Calculated properties

r²SCAN+rVV10 gives the band of the umbrella of CH3 bonded to N (2 modes per cell) at the reacting site after the step O-H* + Mo(NtBu)2(NMe2)2 → O-Mo(NtBu)2(NMe2)* + HNMe2 on hydroxylated (101) face of α-cristobalite SiO2 with 4.9 OH nm⁻² present as single silanols (1.6 nm² cell) (remark: such values missed their lab check in r2SCAN+rVV10; the product may have lower forms) an ω_harm (lowest mode of the band) of 1423 1/cm and a harmonic vibrational frequency of the band's highest mode of 1448 1/cm.
r²SCAN+rVV10 gives the band of the bend of GeH bonded to three Ge (2 modes per cell) at the reacting site before the step AsH3(g) → AsH2* + H* (at two bonded surface atoms (bare Ge and bare Ge)) on Ge(110) covered with hydrogen except at the reacting site (1.4 nm² cell) an ω_harm (lowest mode of the band) of 566 1/cm and a harmonic vibrational frequency of the band's highest mode of 580 1/cm.
r²SCAN+rVV10 predicts that the band of the bend of NH bonded to three Al (12 modes per cell) on AlN(10-10), with one F on each top Al and one H on each top N (0.9 nm² cell) has an ω_harm (lowest mode of the band) of 920 1/cm, a harmonic vibrational frequency of the band's highest mode of 1013 1/cm, a harmonic wavenumber ν̃ probed by a surface-normal electric field of 947 1/cm and a harmonic IR band position for light polarized parallel to the surface of 938 1/cm.
r²SCAN+rVV10 gives the band of the C-H stretch of CH bonded to three C (4 modes per cell) at the reacting site before the step C-H* + SiMe3(NMe2) → C-SiMe3* + HNMe2 on (111)-oriented diamond with hydrogen termination (one H per topmost C) (0.9 nm² cell) an ω_harm (lowest mode of the band) of 2915 1/cm and a harmonic vibrational frequency of the band's highest mode of 2926 1/cm.
r²SCAN+rVV10 predicts that the band of the symmetric Si-H stretch of SiH3 bonded to Ge (2 modes per cell) at the reacting site after the step Si2H6(g) → SiH3* + SiH3* (at two bonded surface atoms (bare Ge and bare Ge)) on Si(110) covered with hydrogen except at the reacting site (1.3 nm² cell) (remark: the product may have lower forms) has an ω_harm (lowest mode of the band) of 2189 1/cm, a harmonic vibrational frequency of the band's highest mode of 2195 1/cm, a harmonic wavenumber ν̃ probed by a surface-normal electric field of 2195 1/cm and a harmonic IR band position for light polarized parallel to the surface of 2189 1/cm.
r²SCAN+rVV10 predicts that the band of the symmetric O-H stretch of hydrogen-bonded OH2 bonded to Zn (4 modes per cell) on hydroxylated wurtzite ZnO(10-10), with 3.0 terminal OH, 3.0 bridging OH and 3.0 H2O per nm² (1.3 nm² cell) (remark: such values missed their lab check in r2SCAN+rVV10) has an ω_harm (lowest mode of the band) of 3031 1/cm and a harmonic vibrational frequency of the band's highest mode of 3046 1/cm.
r²SCAN+rVV10 predicts that the band of the rock of GeH3 bonded to Si (mixed with the motion of the slab's own bonds; 4 modes per cell) at the reacting site after the step Ge2H6(g) → GeH3* + GeH3* (at the two atoms of one dimer (bare Si and bare Si)) on otherwise H-saturated 2×1 Si0.25Ge0.75(001) surface (2.5 nm² cell) (remark: the product may have lower forms) has an ω_harm (lowest mode of the band) of 463 1/cm and a harmonic vibrational frequency of the band's highest mode of 487 1/cm.
r²SCAN+rVV10 gives the band of the symmetric Ti-O stretch of O bonded to three Ti (mixed with the motion of the slab's own bonds; the 2nd highest in wavenumber of 3 such; 11 modes per cell) on TiN(111), with a full layer of O in the places of the next N (0.9 nm² cell) (remark: such values missed their lab check in r2SCAN+rVV10; an idealized termination) an ω_harm (lowest mode of the band) of 526 1/cm and a harmonic vibrational frequency of the band's highest mode of 560 1/cm.